DFT results

r²SCAN+rVV10 predicts that one CO2 molecule in porous organosilicate glass (SiCOH) with two methyl groups to three Si (modelled as Si27C18O45H54) (at one cell's lowest site, centred 2.64 Å from the nearest atom of the undisturbed glass, closest contact O to H 2.58 Å, at rest) (remark: the glass is a bond-switching model) has a net molecular charge (Bader) of -0.03 e, a bond length (maximum over the molecule's bonds) of 1.169 Å, a displacement of the most displaced atom of the amorphous host of 0.23 Å and a glass strain energy of 0.02 eV. r²SCAN+rVV10 predicts that one HCl molecule in densified vitreous SiO2 (single-cell bottleneck in a ring containing 7 silicon and 7 oxygen atoms, center-to-nearest-atom distance 1.89 Å in the pristine glass, closest approach 1.53 Å between H and O, evaluated at the transition state) (remark: the glass is a bond-switching model; for the intact gas, which may also react with the glass) has a net molecular charge (Bader) of -0.04 e, a molecular bond length of 1.308 Å, a displacement of the most displaced atom of the amorphous host of 0.74 Å and a glass strain energy of 1.43 eV.